{"compound": "Ni₄O₃", "space_group": "P2/m", "method": "DFT (r2SCAN)", "ρ_calc [g/cc]": 6.99, "E_compound − E_competing phases [meV atom⁻¹]": 162, "energy of cohesion [eV/atom]": 4.72, "density of states at the Fermi level [per eV per atom]": 0.11}
{"compound": "Ir₈Ag₃Sr₉O₃₆", "space_group": "R3", "method": "DFT (r2SCAN)", "ρ_calc [g/cc]": 6.39, "energy of cohesion [eV/atom]": 4.78}
{"compound": "CaTi4O8", "space_group": "P-1", "method": "r2SCAN+U+rVV10", "ρ_calc [g/cc]": 3.50, "E_compound − E_competing phases [meV atom⁻¹]": 91}
{"compound": "IrGa₂Cu₃O₆", "space_group": "C2/m", "method": "r2SCAN+U", "ρ_calc [g/cc]": 7.57, "E_compound − E_competing phases [meV atom⁻¹]": 45}
{"compound": "Cd2GaTaN4", "space_group": "I-42m", "method": "DFT (r2SCAN)", "ρ_calc [g/cc]": 7.82, "E_compound − E_competing phases [meV atom⁻¹]": 176, "energy of cohesion [eV/atom]": 4.43}
{"compound": "cubic ZnSe", "lab value": "density = 5.263 g/cm³ (stilleite, cubic, 298 K, X-ray cell volume), cohesive energy = 2.58 eV per atom (printed per chemical bond, four bonds per atom pair)", "method": "r2SCAN+rVV10", "ρ_calc [g/cc]": 5.34, "energy of cohesion [eV/atom]": 3.02}
{"compound": "Mo₄Zr₃Ge₂Si₂", "space_group": "Immm", "method": "DFT (r2SCAN)", "ρ_calc [g/cc]": 7.59, "E_compound − E_competing phases [meV atom⁻¹]": 98, "energy of cohesion [eV/atom]": 5.71, "density of states at the Fermi level [per eV per atom]": 0.42}
{"compound": "Zn₁₆Ge₁₆AsN₃₁", "space_group": "P1", "method": "DFT (r2SCAN)", "ρ_calc [g/cc]": 6.07, "E_compound − E_competing phases [meV atom⁻¹]": 43, "energy of cohesion [eV/atom]": 3.99}